DFT results

Q: What does PBEsol give for MgHg4S3Se2 (space group R3m)?
A: The lowest optical phonon at the zone centre (negative if imaginary) is 18.45 cm⁻¹.

Task: estimate the HSE06 result for Zn13Ni (space group C2/m, monoclinic).
Answer: calculated band gap 0.00 eV

Q: What does HISS give for CH6F6N3As (space group R-3m, rhombohedral)?
A: The calculated smallest direct gap is 6.296 eV.

Q: What does rSCAN give for MnCu2Ga (space group F-43m)?
A: The net moment is 0.92 μB/atom.